We ran harmonic transition-state theory on r2SCAN+rVV10//rev-vdW-DF2 on the Langmuir–Hinshelwood step Al(CH3)2* + WCl5* → Al(CH3)2Cl* + WCl4* on W(110) (remark: the same calculation in rev-vdW-DF2 missed its lab check on barriers; close to its periodic image, so may depend on the cell's size; only an estimate, as no saddle converged; further bonds break past the saddle) and found that its lg(k_f/s⁻¹) at 200 °C, site-normalised, unit coverages is 10.5, its lg(k_f/s⁻¹) at 300 °C, site-normalised, unit coverages is 10.8, its lg(k_f/s⁻¹) at 400 °C, site-normalised, unit coverages is 11.0 and its lg(k_rev/s⁻¹) at 300 °C, site-normalised, unit coverages is 6.4.
When the elementary step Al(CH3)ClF* → Al(CH3)F* + Cl* at the Al/Ir-terminated (110) surface of IrAl is calculated with harmonic transition-state theory on rev-vdW-DF2 (remark: this method missed its lab check on barriers), the log10 of the forward rate constant in s⁻¹ at 200 °C is 9.4, the log10 of the forward rate constant in s⁻¹ at 300 °C is 10.0, the log10 of the forward rate constant in s⁻¹ at 400 °C is 10.5, the lg(k_rev/s⁻¹) at 300 °C, site-normalised, unit coverages is 10.0 and the log10 γ at 300 °C, γ = reaction probability per gas-surface collision is 0.0.